Calculated properties

| compound | symmetry | system | functional | ionization energy [eV] |
|---|---|---|---|---|
| NaCaLaI₆ | P312 | (112̄0)-oriented surface, 4.0 Å slab | PBE | 6.04 |